PET-OMAD-S (machine-learned potential) predicts that Ge4SiSn3 [P-43m] has an alloy formation enthalpy from the F-43m parent compounds SiGe and SnGe of 24.33 meV per atom.